Computed values

When a Sb(0001) coating on LiGaO2(100) (β-NaFeO2 structure) is calculated with r2SCAN+rVV10 with HSE06 band edges, the Schottky barrier to the conduction band is 1.68 eV. We ran r²SCAN on Sc4Ni2PtAu [R-3m] and found that its gold electric field gradient (V_zz) is -1.46 ×10²¹ V/m², its asymmetry parameter of the electric field gradient at Au is 0.00, its magnitude of C_Q(Au) is 19.3 MHz and its position of the highest-frequency peak in the gold NQR spectrum is 9.67 MHz. When La4MnOSe6 [P63mc] is calculated with r2SCAN + SOC, the m_orb(Mn) for M ∥ c is 0.016 Bohr magnetons and the μ_orb of Mn (spins ∥ a) is 0.014 Bohr magnetons. We ran HSE06 + SOC on electron carriers in AsMgSbSr2 [Cmc21] and found that its (S²σ/τ)_max at T = 900 K subject to abs(S) ≥ 100 μV/K is 28 ×10¹⁰ W/(m K² s). We ran GW (G0W0@r2SCAN) on Cu2MgSnTe4 [I-42m] and found that its calculated energy gap is 0.92 eV. We ran HSE06 on a S_Ge center in Ge and found that its charge-state transition level (2+/+) referenced to the VBM is 0.19 eV, its charge-state transition level (2+/+) under the CBM is 0.58 eV, its charge-state transition level (+/0) referenced to the VBM is 0.52 eV and its charge-state transition level (+/0) under the CBM is 0.24 eV. Experiment gives Ge (Fd-3m) a defect level below the conduction band of 590 meV, or 0.59 eV (for S, double donor, singly ionised state D+ (+/++), substitutional) and a defect level below the conduction band of 0.3 eV (for S, donor (+/0), substitutional). When the 197Au nuclear gamma resonance (NGR) spectrum of Au2SrZn5 [Immm] is calculated with r²SCAN, the Au quadrupole splitting is -1.47 mm/s, the gold electric field gradient (V_zz) is -13.3 ×10²¹ V/m² and the asymmetry parameter of the electric field gradient at Au is 0.54. When MnPt2Ta [Pmmm] is calculated with r2SCAN + SOC, the m_orb(Ta) for M ∥ c is -0.010 Bohr magnetons, the m_orb(Mn) for M ∥ c is 0.020 Bohr magnetons, the μ_orb of Ta (spins ∥ a) is -0.005 Bohr magnetons and the μ_orb of Mn (spins ∥ a) is 0.031 Bohr magnetons.